[WC] tetragonal Pt2Si, ε_biax = +2.4% in the (110) plane, all other strains zero: electronic density of states near the Fermi level (within about 0.2 eV) = 0.262 states/eV per atom, average band velocity magnitude at EF = 10.32 10⁵ m/s